According to rVV10, a sheet of Hf3TiTe8 (R-3m) (1 layer) has an E_form of -0.60 eV/atom.
According to rev-vdW-DF2, the (001) surface of Hf2Sn (I4/mmm) (9.6 Å film) (remark: doubtful: it includes the strain energy of another functional's geometry) has a surface formation energy of 2.74 J m-2.
At the r2SCAN level, TaNbPt2Si2 (Pmn21) shows a volume of 15.1 A^3/atom.
At the PBEsol level, Sn3Ba4Ge9 (Cm) shows a volume of 25.2 A^3/atom.
According to SOGGA, Si-site Pb in Al2CaSi2 (P63/mmc) (1 in 12) (remark: doubtful: it includes the strain energy of another functional's geometry) has a substitution energy of 0.85 eV.
According to GAM, Ga-site Zn (next to 1 Ga, 1 S and 2 Te) in a sheet of Ga2TeS (1 in 16) (remark: doubtful) has an E_vac − E_VBM of 5.23 eV.
At the PBEsol+DMFT level, CoTa2Ti2 (I4/mmm) shows a largest lasting magnetic moment of any d shell in the paramagnetic regime of 0.273 μ_B and a largest instantaneous d-electron local moment of 1.626 μ_B.
According to HSE06, Ni2CoMo (Cmcm) has a mean density of states in a window of roughly ±0.2 eV centred on EF of 0.516 states/eV per atom.
At the MACE-MPA-0 (machine-learned potential) level, Ni4Cr (I4/m) shows an elastic constant C44 of 139.0 GPa, a νH of 0.290, a polycrystalline longitudinal elastic wave velocity vl of 6.270 km/s, a polycrystalline transverse sound velocity of 3.410 km/s and a θD from the mean sound velocity of 508.0 K.
According to GFN1-xTB (tight binding), SnSi6Ge5 (P1) has a volume of 21.2 A^3/atom.
According to WC, the (001) surface of InAs (P42/mnm) (8.6 Å film) has an E_vac − E_VBM of 5.07 eV. Experiment gives InAs (F-43m) an ionisation energy of 5.31 eV (photothreshold).
According to BEEF-vdW, Ga3Pt2Rh10La6As9 (C2) (close pair) (remark: doubtful: it includes the strain energy of another functional's geometry) has a pair association energy (negative favors association) of -0.229 eV.
According to PBEsol, Ca3PdGa3Ge2 (P31m) has a mean density of states in a window of roughly ±0.4 eV centred on EF of 0.353 states/eV per atom.
At the rev-vdW-DF2 level, a sheet of SnPtSSe3 (Cm) (1 layer) (remark: doubtful) shows an E_vac − E_VBM of 5.84 eV.
At the PBEsol level, Ag2BaSiSTe3 (P1) shows a cell length a of 6.320 angstrom, a unit-cell parameter b of 6.696 angstrom and a lattice parameter c of 6.858 angstrom.
At the PBEsol level, a (001)-oriented film of AlW (about 12 Å thick ({100} on the underlying cubic axes), with Si for the outermost Al) shows a calculated E_gap of 0.00 eV.
At the HSE06 level, a neutral Ti vacancy (site 1 of 2) in NaLaTi2O6 (R3) (40-atom cell, from the pure elements) (remark: doubtful: it includes the strain energy of another functional's geometry) shows an energy of formation of 16.91 eV.
According to r2SCAN+SOC, the (11-20) surface of HgGa4Sb4Te (R3m) (8.7 Å film) (remark: doubtful: it includes the strain energy of another functional's geometry) has a surface formation energy of 0.44 J m-2.
At the rev-vdW-DF2 level, a (010)-oriented surface of Y6BSe3S2 (C2/m) (11.7 Å film) shows a mean density of states in a window of roughly ±0.2 eV centred on EF of 0.532 states/eV per atom.
According to r2SCAN, Ca3Sr2Ba4 (C2/m) has an E_form of 0.03 eV/atom.
According to rVV10, the neutral Tl vacancy (next to 3 Cl and 1 S) in Tl3SCl (C2/m) (30-atom cell, from the pure elements) has an energy of formation of 1.02 eV.
According to r2SCAN+SOC, Ti-site K (15-fold site) in Sn3Ti5 (P63/mcm) (1 in 20) (remark: doubtful: it includes the strain energy of another functional's geometry) has a substitution energy of 2.96 eV.
At the PBEsol level, delta-TiCu (P4/mmm) shows an elastic constant C33 of 204.1 GPa, an elastic constant C44 of 90.08 GPa and a νH of 0.388. Measurements on TiCu (amorphous) find a Poisson's ratio of 0.36 (293 K).
According to r2SCAN+D3(BJ)-ATM, GaZn2PN4 (Pmn21) has a hole eff. mass (directional harmonic avg.) of 1.077 m_e and a highest Γ-point phonon frequency of the simulation cell of 920.8 cm-1.